Simulation summary

Q: What does r²SCAN give for a neutral Pd-on-In antisite in Pd5InGe in P4/mmm (28-atom cell)?
A: The D(E) averaged from about 0.4 eV below to about 0.4 eV above EF is 0.438 states/eV per atom.

Q: What does HSE give for a neutral N vacancy (VN) (site 3 of 5) in tantalum tungsten nitride Ta₃W₂N₅ in Amm2, No. 38 (50 atoms per supercell, pure elements as reference) (remark: doubtful: it includes the strain energy of another functional's geometry)?
A: The formation enthalpy is 2.40 eV.

Task: estimate the GGA-PBEsol result for Cu3Ga in Pm-3m.
Answer: incompressibility 152 GPa

Task: estimate the r²SCAN result for a neutral Hf vacancy (VHf) in hafnium tantalum niobium carbide Hf₂TaNbC₄ in I4/mmm, No. 139 (periodic cell with 32 atoms).
Answer: mean radial displacement of the defect's first coordination shell (positive outward) 0.032 Å and largest displacement magnitude among host-lattice atoms 0.101 Å

Q: What does WC give for Sb substituting for As (SbAs) in Zn₂Si₂P₃As in C2, No. 5 (substituted fraction x = 1/4) (remark: doubtful: it includes the strain energy of another functional's geometry)?
A: The substitution energy E_sub is 0.81 eV.

Q: What does r²SCAN give for Si substituting for Ge (SiGe) in chromium germanide Cr₃Ge in Pm3̄n, No. 223 (substituted fraction x = 1/8)?
A: The cell length a is 4.538 Å, the average distance from the dopant site to its 12 nearest neighbors is 2.512 Å and the relative variation of the volume per atom is -0.543 %.

Q: What does HSE give for the (0001) surface of IrAl3 in P63/mmc (15.5 Å film)?
A: The D(E) averaged from about 0.2 eV below to about 0.2 eV above EF is 0.374 states/eV per atom.

Task: estimate the GGA-PBEsol result for intermetallic Ru₂CoCuAl₄ in P4mm, No. 99.
Answer: elastic modulus C13 130.2 GPa, elastic modulus C33 297.0 GPa, elastic modulus C44 114.7 GPa, highest spin magnetic moment among all atomic sites 0.306 μB, νH 0.271 and speed of sound (longitudinal, polycrystalline) 6.668 km/s

Q: What does LDA give for Se substituting for S (SeS) in InAgGeS₄ in I4̄, No. 82 (substituted fraction x = 1/20) (remark: doubtful: it includes the strain energy of another functional's geometry)?
A: The substitution energy E_sub is 0.36 eV.

Task: estimate the r²SCAN result for a neutral O vacancy (VO) (site 2 of 5) in HfSc₂SiO₇ in Cm, No. 8 (44 atoms per supercell, pure elements as reference).
Answer: formation enthalpy 6.85 eV

Q: What does WC give for Cd₂Ca₄AsPSb₂ in Cm, No. 8 (remark: doubtful: it includes the strain energy of another functional's geometry)?
A: The enthalpy of formation is -0.92 eV atom⁻¹.

Q: What does MACE-MPA-0+D3(BJ) (machine-learned potential) give for Co substituting for Ag (CoAg) (site 1 of 2) in HgAg₂GeTe₄ in I4̄, No. 82 (substituted fraction x = 1/8)?
A: The substitution energy E_sub is 0.48 eV.